First-principles data

| formula | space group | system | method | Curie-Weiss temperature by linear response [K] |
|---|---|---|---|---|
| Mn3Al5 | #139 | transition: Curie | r2SCAN linear response | 105 |
| Mn2NH | #166 | transition: Néel | r2SCAN linear response | -1058 |